Compound & Space group & Theory & Result \\
\hline
Na2ZnPt2O6 & C2/m, monoclinic & r2SCAN & average QTAIM charge of Na 0.88 e; average QTAIM charge of Zn 1.32 e; average QTAIM charge of Pt 1.54 e; average QTAIM charge of O -1.03 e \\
C18H15BrO3 & P21 & r2SCAN+rVV10 & average QTAIM charge of C 0.15 e; average QTAIM charge of H 0.06 e; average QTAIM charge of O -1.18 e; average QTAIM charge of Br -0.07 e \\
Ta5Ge3 & I4/mcm & r2SCAN & average QTAIM charge of Ta 0.75 e; average QTAIM charge of Ge -1.24 e \\
Hf2AsTe2 & R-3m, rhombohedral & r2SCAN+rVV10 & average QTAIM charge of Hf 1.73 e; average QTAIM charge of As -1.77 e; average QTAIM charge of Te -0.85 e \\
Sc5As2Se & Pnma, orthorhombic & r2SCAN & average QTAIM charge of Sc 1.26 e; average QTAIM charge of As -2.06 e; average QTAIM charge of Se -1.93 e \\
Yb3Ni7B2 & P63/mmc, hexagonal & r2SCAN & average QTAIM charge of Yb 1.30 e; average QTAIM charge of Ni -0.47 e; average QTAIM charge of B -0.32 e \\
Sr3Mg2In & P-3m1, trigonal & r2SCAN & average QTAIM charge of Sr 1.19 e; average QTAIM charge of Mg -0.84 e; average QTAIM charge of In -1.89 e \\
Rb3CrNp3Se8 & R-3m, rhombohedral & r2SCAN+rVV10 & average QTAIM charge of Rb 0.80 e; average QTAIM charge of Cr 1.29 e; average QTAIM charge of Np 1.84 e; average QTAIM charge of Se -1.15 e \\
Dy2NiSn6 & Cmmm & r2SCAN & average QTAIM charge of Dy 1.44 e; average QTAIM charge of Ni -0.53 e; average QTAIM charge of Sn -0.39 e \\
BaZn3(BO3)2F2 & P-3, trigonal & r2SCAN & average QTAIM charge of Ba 1.72 e; average QTAIM charge of Zn 1.37 e; average QTAIM charge of B 2.41 e; average QTAIM charge of O -1.50 e; average QTAIM charge of F -0.82 e \\
PdPtCuAl & F-43m, cubic & r2SCAN & average QTAIM charge of Pd -0.77 e; average QTAIM charge of Pt -1.57 e; average QTAIM charge of Cu 0.28 e; average QTAIM charge of Al 2.06 e \\
Co4Zn9 & I-43m, cubic & r2SCAN & average QTAIM charge of Co -0.15 e; average QTAIM charge of Zn 0.07 e \\
Ca6AgGa2 & P42/mnm & r2SCAN & average QTAIM charge of Ca 1.20 e; average QTAIM charge of Ag -1.56 e; average QTAIM charge of Ga -2.84 e \\
Sc3Au2In2 & Cmmm, orthorhombic & r2SCAN & average QTAIM charge of Sc 1.47 e; average QTAIM charge of Au -1.20 e; average QTAIM charge of In -0.99 e \\
La3Bi5O12 & I-43m, cubic & r2SCAN & average QTAIM charge of La 2.20 e; average QTAIM charge of Bi 1.78 e; average QTAIM charge of O -1.29 e \\
Cu3TiO4 & P2/m, monoclinic & r2SCAN+U & average QTAIM charge of Cu 0.81 e; average QTAIM charge of Ti 2.37 e; average QTAIM charge of O -1.20 e \\
BaYPd2As2 & P-3m1, trigonal & r2SCAN & average QTAIM charge of Ba 1.31 e; average QTAIM charge of Y 1.85 e; average QTAIM charge of Pd -0.65 e; average QTAIM charge of As -0.93 e \\
Hf2Cr4Ge3C3 & C2/c, monoclinic & r2SCAN & average QTAIM charge of Hf 1.81 e; average QTAIM charge of Cr 1.03 e; average QTAIM charge of Ge -0.82 e; average QTAIM charge of C -1.76 e \\
FePdAu & Cmcm, orthorhombic & r2SCAN & average QTAIM charge of Fe 0.70 e; average QTAIM charge of Pd -0.36 e; average QTAIM charge of Au -0.34 e \\
BaAs2S4 & P21/c, monoclinic & r2SCAN+rVV10 & average QTAIM charge of Ba 1.51 e; average QTAIM charge of As 0.89 e; average QTAIM charge of S -0.83 e \\
Rb5(HF2)F4·2H2O & Pccn, orthorhombic & r2SCAN & average QTAIM charge of Rb 0.90 e; average QTAIM charge of O -1.33 e; average QTAIM charge of H 0.65 e; average QTAIM charge of F -0.85 e \\
MgNi5P3 & Cmcm & r2SCAN & average QTAIM charge of Mg 1.68 e; average QTAIM charge of Ni 0.05 e; average QTAIM charge of P -0.64 e \\
BaGdAgTe2Se & Cmcm, orthorhombic & r2SCAN+rVV10 & average QTAIM charge of Ag 0.08 e; average QTAIM charge of Ba 1.43 e; average QTAIM charge of Gd 1.79 e; average QTAIM charge of Te -1.09 e; average QTAIM charge of Se -1.12 e \\
Cu3Ag2In8 & Cmmm, orthorhombic & r2SCAN & average QTAIM charge of Cu -0.30 e; average QTAIM charge of Ag -0.52 e; average QTAIM charge of In 0.24 e \\